formula  space group  method  remark  result
hexagonal Ni-In-Ag compound Ni3In2Ag  P6/mmm  MACE-MPA-0 (machine-learned potential)  -  Voigt–Reuss–Hill shear modulus 34.08 GPa; polycrystalline Young's modulus (Hill) 91.20 GPa; elastic modulus C11 135.6 GPa; elastic modulus C12 83.14 GPa; elastic modulus C13 55.97 GPa; elastic modulus C33 184.0 GPa
Al5P2As2Sb  Imm2  DFT (r2SCAN)  -  Voigt–Reuss–Hill shear modulus 44.27 GPa; polycrystalline Young's modulus (Hill) 111.4 GPa; ν (Hill average) 0.258; theoretical Vickers hardness (H_v, empirical model) 6.684 GPa; longitudinal acoustic velocity (polycrystalline average) 6.343 km/s
Lu6NbO12  R-3  MACE-MPA-0 (machine-learned potential)  -  Voigt–Reuss–Hill shear modulus 66.62 GPa; polycrystalline Young's modulus (Hill) 174.6 GPa; elastic modulus C11 238.1 GPa; elastic modulus C12 116.8 GPa; elastic modulus C13 95.29 GPa; elastic modulus C33 291.9 GPa
rhombohedral ordered InP0.75Sb0.25  R3m  PET-MAD-S 1.6 (machine-learned potential)  -  Voigt–Reuss–Hill shear modulus 26.35 GPa; polycrystalline Young's modulus (Hill) 68.65 GPa; elastic modulus C11 96.56 GPa; elastic modulus C12 40.12 GPa; elastic modulus C13 34.49 GPa; elastic modulus C33 110.3 GPa
tetragonal Cd-Ir-Au compound Cd3IrAu2  P4/mmm  MACE-MPA-0 (machine-learned potential)  doubtful: it relaxed to a cell whose proportions differ from the given one's by over 8%  Voigt–Reuss–Hill shear modulus 26.98 GPa; polycrystalline Young's modulus (Hill) 74.57 GPa; elastic modulus C11 136.9 GPa; elastic modulus C12 78.17 GPa; elastic modulus C13 98.94 GPa; elastic modulus C33 119.5 GPa
monoclinic LaIn2BiTe2S2  P2/m  DFT (PBEsol)  -  Voigt–Reuss–Hill shear modulus 17.35 GPa; polycrystalline Young's modulus (Hill) 44.57 GPa; highest Γ-point phonon frequency of the simulation cell 211.6 cm-1; ν (Hill average) 0.284; longitudinal acoustic velocity (polycrystalline average) 3.099 km/s; v_t (polycrystal) 1.701 km/s
hexagonal Sc-Ti-Ir compound ScTiIr  P-62m  PET-OMAD-S (machine-learned potential)  -  Voigt–Reuss–Hill shear modulus 37.54 GPa; polycrystalline Young's modulus (Hill) 103.0 GPa; elastic modulus C11 178.7 GPa; elastic modulus C12 124.7 GPa; elastic modulus C13 103.7 GPa; elastic modulus C33 191.4 GPa
A15 V3Pd  Pm-3n  PET-OMAD-S (machine-learned potential)  -  Voigt–Reuss–Hill shear modulus 89.24 GPa; polycrystalline Young's modulus (Hill) 234.2 GPa; elastic modulus C11 365.3 GPa; elastic modulus C12 128.8 GPa; elastic modulus C44 73.82 GPa; highest Γ-point phonon frequency of the simulation cell 277.7 cm-1
Ti4Bi2Sb5As  Amm2  PET-MAD-S 1.6 (machine-learned potential)  -  Voigt–Reuss–Hill shear modulus 36.51 GPa; polycrystalline Young's modulus (Hill) 95.49 GPa; highest Γ-point phonon frequency of the simulation cell 251.2 cm-1; E_mix (ref. Ti2BiSb3 and Ti2BiAs3, both Fmm2) 13.58 meV atom⁻¹; ν (Hill average) 0.308; longitudinal acoustic velocity (polycrystalline average) 4.020 km/s
In3P2Sb  Cm  DFT (PBEsol)  -  Voigt–Reuss–Hill shear modulus 26.59 GPa; polycrystalline Young's modulus (Hill) 68.85 GPa; ν (Hill average) 0.295; theoretical Vickers hardness (H_v, empirical model) 4.015 GPa; longitudinal acoustic velocity (polycrystalline average) 4.202 km/s; v_t (polycrystal) 2.267 km/s
orthorhombic Cd2HgBeS4 (cadmium mercury beryllium sulfide)  Pmm2  PET-OMat-S (machine-learned potential)  -  Voigt–Reuss–Hill shear modulus 21.72 GPa; polycrystalline Young's modulus (Hill) 57.83 GPa; ν (Hill average) 0.331; longitudinal acoustic velocity (polycrystalline average) 4.103 km/s; v_t (polycrystal) 2.061 km/s; θ_D from the mean sound velocity 242.5 K
orthorhombic Lu2HfIr3Co3In3  Imm2  PET-OMat-S (machine-learned potential)  not the ground state  Voigt–Reuss–Hill shear modulus 58.19 GPa; polycrystalline Young's modulus (Hill) 153.9 GPa; highest Γ-point phonon frequency of the simulation cell 185.5 cm-1; E_mix (ref. LuIrCoIn and HfIrCoIn, both F-43m) -11.18 meV atom⁻¹; ν (Hill average) 0.322; longitudinal acoustic velocity (polycrystalline average) 4.080 km/s
cubic Ba3GeO5  P-43m  DFT (PBEsol)  -  Voigt–Reuss–Hill shear modulus 24.69 GPa; polycrystalline Young's modulus (Hill) 67.04 GPa; elastic modulus C11 102.0 GPa; elastic modulus C12 66.61 GPa; elastic modulus C44 30.86 GPa
AgGaGeO4  I-4  PET-OMAD-S (machine-learned potential)  -  Voigt–Reuss–Hill shear modulus 20.65 GPa; polycrystalline Young's modulus (Hill) 56.53 GPa; elastic modulus C11 103.4 GPa; elastic modulus C12 57.64 GPa; elastic modulus C13 63.05 GPa; elastic modulus C33 78.68 GPa
CdHg2Te2Se  Cmc21  GAM  -  Voigt–Reuss–Hill shear modulus 11.76 GPa; polycrystalline Young's modulus (Hill) 31.13 GPa; highest Γ-point phonon frequency of the simulation cell 150.3 cm-1; ν (Hill average) 0.323; longitudinal acoustic velocity (polycrystalline average) 2.658 km/s; v_t (polycrystal) 1.359 km/s
orthorhombic Ta2NbMoP4 (tantalum niobium molybdenum phosphide)  Pmm2  MACE-MPA-0 (machine-learned potential)  -  Voigt–Reuss–Hill shear modulus 120.2 GPa; polycrystalline Young's modulus (Hill) 299.2 GPa; ν (Hill average) 0.244; longitudinal acoustic velocity (polycrystalline average) 6.176 km/s; v_t (polycrystal) 3.591 km/s; θ_D from the mean sound velocity 480.8 K
La2PtAu  R3m  PET-MAD-S 1.6 (machine-learned potential)  -  Voigt–Reuss–Hill shear modulus 15.28 GPa; polycrystalline Young's modulus (Hill) 42.21 GPa; elastic modulus C11 74.27 GPa; elastic modulus C12 53.43 GPa; elastic modulus C13 48.33 GPa; elastic modulus C33 83.76 GPa
hexagonal Zr6GaGe (zirconium gallium germanide)  P-6m2  PET-OMat-S (machine-learned potential)  doubtful: the cell is unstable against strain in DFT  Voigt–Reuss–Hill shear modulus 23.67 GPa; polycrystalline Young's modulus (Hill) 65.98 GPa; elastic modulus C11 126.4 GPa; elastic modulus C12 113.6 GPa; elastic modulus C13 70.59 GPa; elastic modulus C33 170.6 GPa
trigonal HgSiSbH  P3m1  rev-vdW-DF2  -  Voigt–Reuss–Hill shear modulus 9.34 GPa; polycrystalline Young's modulus (Hill) 23.20 GPa; elastic modulus C11 56.00 GPa; elastic modulus C12 12.49 GPa; elastic modulus C13 6.31 GPa
cubic RbKSe (rubidium potassium selenide)  F-43m  DFT (LDA)  -  Voigt–Reuss–Hill shear modulus 7.75 GPa; polycrystalline Young's modulus (Hill) 20.55 GPa; elastic modulus C11 31.65 GPa; elastic modulus C12 13.61 GPa; elastic modulus C44 7.00 GPa
ZnPSe2S  P-1  MACE-MPA-0+D3(BJ) (machine-learned potential)  -  Voigt–Reuss–Hill shear modulus 20.43 GPa; polycrystalline Young's modulus (Hill) 52.35 GPa; highest Γ-point phonon frequency of the simulation cell 528.9 cm-1; ν (Hill average) 0.281
monoclinic Ba4PdPt3Te4 (barium palladium platinum telluride)  C2  SevenNet-l3i5 (machine-learned potential)  -  Voigt–Reuss–Hill shear modulus 20.42 GPa; polycrystalline Young's modulus (Hill) 55.25 GPa; highest Γ-point phonon frequency of the simulation cell 138.6 cm-1; E_mix (ref. BaPdTe and BaPtTe, both I41md) 5.937 meV atom⁻¹; ν (Hill average) 0.352; longitudinal acoustic velocity (polycrystalline average) 3.340 km/s
monoclinic ZnHg2TeSSe  P21  PET-MAD-S 1.6 (machine-learned potential)  -  Voigt–Reuss–Hill shear modulus 17.74 GPa; polycrystalline Young's modulus (Hill) 47.60 GPa; ν (Hill average) 0.342; longitudinal acoustic velocity (polycrystalline average) 3.234 km/s; v_t (polycrystal) 1.586 km/s; θ_D from the mean sound velocity 175.3 K
tetragonal ordered SrSe0.75Te0.25  I4/mmm  PET-MAD-S 1.6 (machine-learned potential)  -  Voigt–Reuss–Hill shear modulus 27.39 GPa; polycrystalline Young's modulus (Hill) 67.38 GPa; elastic modulus C11 95.25 GPa; elastic modulus C12 14.41 GPa; elastic modulus C13 14.41 GPa; elastic modulus C33 97.45 GPa
VHfWC3  P-3m1  PET-OMAD-S (machine-learned potential)  -  Voigt–Reuss–Hill shear modulus 165.3 GPa; polycrystalline Young's modulus (Hill) 416.9 GPa; elastic modulus C11 505.5 GPa; elastic modulus C12 167.9 GPa; elastic modulus C13 203.3 GPa; elastic modulus C33 456.7 GPa
trigonal Sc-Ni-Ga compound Sc2NiGa3  P3m1  MACE-MPA-0 (machine-learned potential)  -  Voigt–Reuss–Hill shear modulus 49.27 GPa; polycrystalline Young's modulus (Hill) 123.4 GPa; elastic modulus C11 166.6 GPa; elastic modulus C12 63.46 GPa; elastic modulus C13 55.52 GPa; elastic modulus C33 96.54 GPa
hexagonal Nb3CoAl3Si2 (niobium cobalt aluminum silicide)  P-62m  MACE-MPA-0 (machine-learned potential)  -  Voigt–Reuss–Hill shear modulus 72.63 GPa; polycrystalline Young's modulus (Hill) 193.2 GPa; elastic modulus C11 247.5 GPa; elastic modulus C12 151.5 GPa; elastic modulus C13 151.7 GPa; elastic modulus C33 309.8 GPa
monoclinic Ta-V-Cr-Co compound Ta2VCrCo2  C2/m  PET-OMat-S (machine-learned potential)  -  Voigt–Reuss–Hill shear modulus 80.28 GPa; polycrystalline Young's modulus (Hill) 212.9 GPa; ν (Hill average) 0.326; longitudinal acoustic velocity (polycrystalline average) 5.109 km/s; v_t (polycrystal) 2.595 km/s; θ_D from the mean sound velocity 363.4 K
monoclinic HfSiGe2O8  C2/m  PET-OMAD-S (machine-learned potential)  -  Voigt–Reuss–Hill shear modulus 130.9 GPa; polycrystalline Young's modulus (Hill) 331.2 GPa; ν (Hill average) 0.265; longitudinal acoustic velocity (polycrystalline average) 7.721 km/s; v_t (polycrystal) 4.369 km/s; θ_D from the mean sound velocity 678.8 K
monoclinic Hg4Zn2SeTe5  Cm  SevenNet-l3i5 (machine-learned potential)  -  Voigt–Reuss–Hill shear modulus 13.16 GPa; polycrystalline Young's modulus (Hill) 35.21 GPa; ν (Hill average) 0.338; longitudinal acoustic velocity (polycrystalline average) 2.800 km/s; v_t (polycrystal) 1.386 km/s; θ_D from the mean sound velocity 143.9 K
LaFeGa5  P4/mmm  PET-OMat-S (machine-learned potential)  not the ground state  Voigt–Reuss–Hill shear modulus 49.87 GPa; polycrystalline Young's modulus (Hill) 121.9 GPa; elastic modulus C11 142.5 GPa; elastic modulus C12 23.88 GPa; elastic modulus C13 48.97 GPa; elastic modulus C33 130.1 GPa
rhombohedral Ra2AsI  R-3m  rev-vdW-DF2  -  Voigt–Reuss–Hill shear modulus 13.05 GPa; polycrystalline Young's modulus (Hill) 33.25 GPa; elastic modulus C11 44.15 GPa; elastic modulus C12 13.90 GPa; elastic modulus C13 17.80 GPa